Calculated properties

NbWTe4 (space group P-3m1) by HISS (remark: doubtful: a reported test of magnetic order or of stability may not show what is said of it) → density of states N(E) averaged over approximately EF ± 0.4 eV 0.354 states/eV per atom
Ga2SbS4 (space group I4/m), (100) surface, 7.2 Å film by DFT-PBEsol → calculated band gap Eg 0.00 eV
monoclinic stannous oxalate (SnC2O4) (space group #15), B on the C site (BC), 1 out of 12 by rVV10 → ΔE_sub -0.84 eV
monoclinic CaBiO2Cl (space group #11), (001) facet, t_film = 14.9 Å by SCAN+rVV10 → CBM depth below vacuum 0.94 eV
tetragonal Sc2FeRuCo4C2 (space group #139) by WC (remark: doubtful: it includes the strain energy of another functional's geometry) → formation energy from the elements -0.32 eV/atom
tetragonal Sc2Pd2Pb (space group #127), neutral Pb-site vacancy (VPb), 30-atom simulation cell by DFT-HSE06 → density of states N(E) averaged over approximately EF ± 0.4 eV 0.467 states/eV per atom
tetragonal Hf2Co2Au (space group #127), (101) facet, t_film = 10.2 Å by PET-OMat-S (machine-learned potential) → γ_surf 1.81 J m⁻²
PtSi2 (space group Pnnm) by DFT-r2SCAN → lattice constant a 5.627 Å, lattice parameter b 6.047 Å, cell parameter along the c axis 2.816 Å, mass density 8.708 g/cc, mean nearest-neighbour distance 2.390 Å, average distance from Pt to its 8 nearest neighbors 2.557 Å
tetragonal Fe2Ir9Ni (space group #123) by PBEsol+DMFT → largest persistent d-electron local moment in the paramagnet 0.690 μ_B, largest instantaneous d-electron local moment 1.972 μ_B
tetragonal Y2MnIr4Si3 (space group #115), neutral Ir-site vacancy (VIr) (site 1 of 3), vs. pure elements, 30 atoms/cell by BEEF-vdW (remark: not the ground state; doubtful: it includes the strain energy of another functional's geometry) → energy of formation 2.67 eV
rhombohedral Ga3Al3B2P8 (space group #160), N on the P site (NP) (site 1 of 8), 1 out of 24 by DFT-r2SCAN → mean separation between the doped site and its nearest neighbour (NN) 1.271 Å, relative change in volume per atom 3.273 %
β-RbCuC2, (110) facet, t_film = 6.3 Å by optB88-vdW → CBM depth below vacuum 2.30 eV